DFT results

Zr6N5 (C2/m), (021) surface by RPA, on RPBE's structures → adsorption energy of CO in the RPA -2.26 eV
IrRuTi2 (111) surface (P4/mmm, tetragonal), sites: 2 by RPA, on RPBE's structures → adsorption energy of CO in the RPA -1.68 eV
MnP-type IrSi (011) surface (Pnma, orthorhombic), sites: 2 by RPA, on RPBE's structures → adsorption energy of CO in the RPA -1.02 eV
BeSnP2 (I-42d), (110) surface, sites: 1 by the study of adsorption in the RPA (on RPBE's orbitals and r2SCAN+rVV10's structures) → adsorption energy of CO in the RPA -0.21 eV
Sc3Ti4WN8 (I4/mmm), (110) surface by RPA, on RPBE's structures → adsorption energy of CO in the RPA -1.12 eV
Zn2Ir2La (111) surface (P4/mmm, tetragonal) by RPA, on RPBE's structures → adsorption energy of CO in the RPA -1.74 eV
GaNi2ReTi2 (11-20) surface (P-3m1, trigonal), sites: 2 by RPA, on RPBE's structures → adsorption energy of CO in the RPA -1.63 eV
Zr6ZnN4 (001) surface (Cmcm, orthorhombic) by RPA, on RPBE's structures → adsorption energy of CO in the RPA -2.59 eV
YPdAl (Pnma), (010) surface by RPA, on RPBE's structures → adsorption energy of CO in the RPA -1.45 eV
PbPd6Pa (001) surface (P4/mmm, tetragonal) by RPA, on RPBE's structures → adsorption energy of CO in the RPA -1.24 eV
ThPd3 (R-3m), (0001) surface by RPA, on RPBE's structures → adsorption energy of CO in the RPA -0.53 eV
AgPtW (001) surface (P2/m, monoclinic) by RPA, on RPBE's structures → adsorption energy of CO in the RPA -0.22 eV
HfZn2Al (P4/mmm), (111) surface, sites: 2 by RPA, on RPBE's structures → adsorption energy of CO in the RPA -1.23 eV
TiZrN2 (10-14) surface (R-3m, rhombohedral), sites: 2 by RPA, on RPBE's structures → adsorption energy of CO in the RPA -0.54 eV
AgBi2O2(PO4) (P21), (10-1) surface, sites: 1 by the study of adsorption in the RPA (on RPBE's orbitals and r2SCAN+rVV10's structures) → adsorption energy of CO in the RPA -0.59 eV
Nb3Na2O6 (0001) surface (P6_3/mcm, hexagonal), sites: 2 by RPA, on RPBE's structures → adsorption energy of CO in the RPA -0.13 eV